Relaxed structures from a DFT study of HfO2 (Pca21); polar orthorhombic structure, axes b < c < a, in shear on (001) along [010]

They can include metastable forms, forms that only their symmetry keeps from distorting, and reference structures, such as a clean host or a free molecule. Many lattices were held, and may come from another functional.

The crystal (HfO2), relaxed in r2SCAN with its shear strain held at 1.4% and its other strains free:
{"group": "Pc", "cell": {"a": 5.026, "b": 5.237, "c": 5.053, "beta": 90.8}, "sites": [["Hf", "2a", 0.2668, 0.2176, 0.2507], ["Hf", "2a", 0.732, 0.2834, 0.752], ["O", "2a", 0.0712, 0.1167, 0.8893], ["O", "2a", 0.4608, 0.4831, 0.001], ["O", "2a", 0.5397, 0.016, 0.5018], ["O", "2a", 0.9295, 0.3821, 0.3912]]}

The crystal (HfO2), relaxed in r2SCAN with its shear strain held at 3.5% and its other strains free:
{"group": "Pc", "cell": {"a": 5.026, "b": 5.236, "c": 5.057, "beta": 92.0}, "sites": [["Hf", "2a", 0.2657, 0.2184, 0.2499], ["Hf", "2a", 0.7311, 0.2841, 0.753], ["O", "2a", 0.0713, 0.1154, 0.8881], ["O", "2a", 0.4613, 0.4823, 0.0003], ["O", "2a", 0.5402, 0.0156, 0.502], ["O", "2a", 0.9304, 0.3817, 0.3927]]}

The crystal (HfO2), relaxed in r2SCAN with its shear strain held at 7% and its other strains free:
{"group": "Pc", "cell": {"a": 5.031, "b": 5.232, "c": 5.071, "beta": 94.0}, "sites": [["Hf", "2a", 0.2635, 0.2202, 0.2484], ["Hf", "2a", 0.7295, 0.2849, 0.7546], ["O", "2a", 0.0705, 0.112, 0.887], ["O", "2a", 0.4624, 0.4802, 0.9986], ["O", "2a", 0.541, 0.0158, 0.5009], ["O", "2a", 0.9331, 0.3827, 0.3965]]}

The crystal (HfO2), relaxed in r2SCAN with its shear strain held at 10.5% and its other strains free:
{"group": "Pc", "cell": {"a": 5.042, "b": 5.224, "c": 5.097, "beta": 95.97}, "sites": [["Hf", "2a", 0.2592, 0.2238, 0.2464], ["Hf", "2a", 0.7279, 0.2849, 0.755], ["O", "2a", 0.0673, 0.1058, 0.8879], ["O", "2a", 0.4648, 0.4757, 0.996], ["O", "2a", 0.5413, 0.0187, 0.4953], ["O", "2a", 0.9395, 0.3876, 0.4054]]}

The crystal (HfO2), relaxed in r2SCAN with its shear strain held at 8.75% and its other strains free:
{"group": "Pc", "cell": {"a": 5.035, "b": 5.229, "c": 5.083, "beta": 94.99}, "sites": [["Hf", "2a", 0.2618, 0.2216, 0.2475], ["Hf", "2a", 0.7287, 0.2851, 0.755], ["O", "2a", 0.0694, 0.1095, 0.887], ["O", "2a", 0.4633, 0.4785, 0.9974], ["O", "2a", 0.5412, 0.0167, 0.4991], ["O", "2a", 0.9356, 0.3842, 0.3999]]}

The crystal (HfO2), relaxed in r2SCAN with its shear strain held at 10.94% and its other strains free:
{"group": "Pc", "cell": {"a": 5.046, "b": 5.221, "c": 5.101, "beta": 96.22}, "sites": [["Hf", "2a", 0.2577, 0.2252, 0.246], ["Hf", "2a", 0.7276, 0.2844, 0.7544], ["O", "2a", 0.0664, 0.1041, 0.8886], ["O", "2a", 0.4656, 0.4743, 0.9958], ["O", "2a", 0.5413, 0.0202, 0.4922], ["O", "2a", 0.9414, 0.3897, 0.4091]]}

The crystal (HfO2), relaxed in PBEsol with its shear strain held at 1.4% and its other strains free:
{"group": "Pc", "cell": {"a": 5.017, "b": 5.225, "c": 5.04, "beta": 90.8}, "sites": [["Hf", "2a", 0.2672, 0.2173, 0.2517], ["Hf", "2a", 0.7316, 0.2836, 0.753], ["O", "2a", 0.0725, 0.1174, 0.8887], ["O", "2a", 0.4597, 0.4844, 0.0005], ["O", "2a", 0.5409, 0.0147, 0.5013], ["O", "2a", 0.9282, 0.3813, 0.3908]]}

The crystal (HfO2), relaxed in PBEsol with its shear strain held at 3.5% and its other strains free:
{"group": "Pc", "cell": {"a": 5.018, "b": 5.223, "c": 5.044, "beta": 92.0}, "sites": [["Hf", "2a", 0.266, 0.2182, 0.2507], ["Hf", "2a", 0.7306, 0.2843, 0.7541], ["O", "2a", 0.0727, 0.1161, 0.8873], ["O", "2a", 0.4602, 0.4836, 0.9999], ["O", "2a", 0.5414, 0.0142, 0.5014], ["O", "2a", 0.9292, 0.381, 0.3926]]}

The crystal (HfO2), relaxed in PBEsol with its shear strain held at 7% and its other strains free:
{"group": "Pc", "cell": {"a": 5.022, "b": 5.219, "c": 5.059, "beta": 94.0}, "sites": [["Hf", "2a", 0.2637, 0.22, 0.2491], ["Hf", "2a", 0.7289, 0.2851, 0.7557], ["O", "2a", 0.0719, 0.1126, 0.886], ["O", "2a", 0.4614, 0.4813, 0.9982], ["O", "2a", 0.5421, 0.0143, 0.5003], ["O", "2a", 0.9321, 0.3819, 0.3967]]}

The crystal (HfO2), relaxed in PBEsol with its shear strain held at 10.5% and its other strains free:
{"group": "Pc", "cell": {"a": 5.034, "b": 5.209, "c": 5.086, "beta": 95.97}, "sites": [["Hf", "2a", 0.2592, 0.2237, 0.2468], ["Hf", "2a", 0.7272, 0.285, 0.756], ["O", "2a", 0.0686, 0.106, 0.8867], ["O", "2a", 0.4639, 0.4768, 0.9959], ["O", "2a", 0.5424, 0.0172, 0.4943], ["O", "2a", 0.9388, 0.3872, 0.4063]]}

The crystal (HfO2), relaxed in PBEsol with its shear strain held at 8.75% and its other strains free:
{"group": "Pc", "cell": {"a": 5.026, "b": 5.216, "c": 5.071, "beta": 94.99}, "sites": [["Hf", "2a", 0.2621, 0.2212, 0.2482], ["Hf", "2a", 0.7281, 0.2854, 0.7563], ["O", "2a", 0.0708, 0.1101, 0.8858], ["O", "2a", 0.4622, 0.4798, 0.9972], ["O", "2a", 0.5424, 0.0149, 0.4988], ["O", "2a", 0.9344, 0.3833, 0.3998]]}

The crystal (HfO2), relaxed in PBEsol with its shear strain held at 10.94% and its other strains free:
{"group": "Pc", "cell": {"a": 5.037, "b": 5.206, "c": 5.09, "beta": 96.22}, "sites": [["Hf", "2a", 0.258, 0.2248, 0.2464], ["Hf", "2a", 0.7269, 0.2847, 0.7556], ["O", "2a", 0.0678, 0.1045, 0.8872], ["O", "2a", 0.4645, 0.4757, 0.9955], ["O", "2a", 0.5425, 0.0182, 0.4921], ["O", "2a", 0.9403, 0.3889, 0.4091]]}

The crystal (HfO2), relaxed in RPBE with the lattice free:
{"group": "Pca2_1", "cell": {"a": 5.339, "b": 5.099, "c": 5.135}, "sites": [["Hf", "4a", 0.0332, 0.7656, 0.2518], ["O", "4a", 0.1358, 0.5651, 0.6051], ["O", "4a", 0.2254, 0.0345, 0.0001]]}

The crystal (HfO2), relaxed in RPBE with its shear strain held at 1.4% and its other strains free:
{"group": "Pc", "cell": {"a": 5.099, "b": 5.339, "c": 5.135, "beta": 90.8}, "sites": [["Hf", "2a", 0.2651, 0.2175, 0.2479], ["Hf", "2a", 0.7339, 0.2838, 0.7486], ["O", "2a", 0.0653, 0.1135, 0.8942], ["O", "2a", 0.4657, 0.475, 0.9993], ["O", "2a", 0.5348, 0.0243, 0.5003], ["O", "2a", 0.9353, 0.3854, 0.3958]]}

The crystal (HfO2), relaxed in RPBE with its shear strain held at 3.5% and its other strains free:
{"group": "Pc", "cell": {"a": 5.1, "b": 5.338, "c": 5.14, "beta": 92.0}, "sites": [["Hf", "2a", 0.264, 0.2185, 0.2474], ["Hf", "2a", 0.733, 0.2848, 0.7492], ["O", "2a", 0.0655, 0.1123, 0.8931], ["O", "2a", 0.466, 0.4744, 0.9983], ["O", "2a", 0.5353, 0.024, 0.5006], ["O", "2a", 0.9362, 0.385, 0.3973]]}

The crystal (HfO2), relaxed in RPBE with its shear strain held at 7% and its other strains free:
{"group": "Pc", "cell": {"a": 5.105, "b": 5.334, "c": 5.154, "beta": 94.0}, "sites": [["Hf", "2a", 0.2617, 0.2207, 0.2467], ["Hf", "2a", 0.7315, 0.2858, 0.7504], ["O", "2a", 0.0648, 0.109, 0.8922], ["O", "2a", 0.467, 0.4726, 0.9966], ["O", "2a", 0.5362, 0.0244, 0.4991], ["O", "2a", 0.9389, 0.3861, 0.401]]}

The crystal (HfO2), relaxed in RPBE with its shear strain held at 8.75% and its other strains free:
{"group": "Pc", "cell": {"a": 5.111, "b": 5.33, "c": 5.164, "beta": 94.99}, "sites": [["Hf", "2a", 0.2595, 0.2227, 0.2462], ["Hf", "2a", 0.7306, 0.2858, 0.7508], ["O", "2a", 0.0638, 0.1065, 0.8924], ["O", "2a", 0.4679, 0.4707, 0.9959], ["O", "2a", 0.5369, 0.0259, 0.496], ["O", "2a", 0.9414, 0.3881, 0.4048]]}

The crystal (HfO2), relaxed in RPBE with its shear strain held at 9.63% and its other strains free:
{"group": "Pc", "cell": {"a": 5.115, "b": 5.328, "c": 5.17, "beta": 95.49}, "sites": [["Hf", "2a", 0.2579, 0.2241, 0.2459], ["Hf", "2a", 0.73, 0.2856, 0.7509], ["O", "2a", 0.063, 0.1049, 0.8928], ["O", "2a", 0.4686, 0.4694, 0.9956], ["O", "2a", 0.5373, 0.027, 0.4934], ["O", "2a", 0.9431, 0.3898, 0.4074]]}

The crystal (HfO2), relaxed in RPBE with its shear strain held at 10.5% and its other strains free:
{"group": "Pc", "cell": {"a": 5.125, "b": 5.323, "c": 5.177, "beta": 95.98}, "sites": [["Hf", "2a", 0.2542, 0.2278, 0.2451], ["Hf", "2a", 0.7292, 0.2841, 0.7499], ["O", "2a", 0.0608, 0.1012, 0.8947], ["O", "2a", 0.4705, 0.4656, 0.9957], ["O", "2a", 0.5379, 0.0313, 0.4855], ["O", "2a", 0.9473, 0.3947, 0.415]]}

The crystal (HfO2), relaxed in RPBE with its shear strain held at 10.1% and its other strains free:
{"group": "Pc", "cell": {"a": 5.118, "b": 5.327, "c": 5.174, "beta": 95.75}, "sites": [["Hf", "2a", 0.2567, 0.2254, 0.2456], ["Hf", "2a", 0.7298, 0.2853, 0.7505], ["O", "2a", 0.0621, 0.1034, 0.8935], ["O", "2a", 0.4693, 0.468, 0.9953], ["O", "2a", 0.5373, 0.0285, 0.491], ["O", "2a", 0.9447, 0.3914, 0.4101]]}
